We ran HSE06 on Cs2GeBr5I (space group I4mm) and found that its reciprocal of the direction-averaged inverse hole effective mass is 1.117 m0.